1. BaSr(CN2)Br2 in Cm: r²SCAN CBM effective mass 0.46 mₑ
2. YAm4O9 in Imm2: r²SCAN heat of formation -3.23 eV atom⁻¹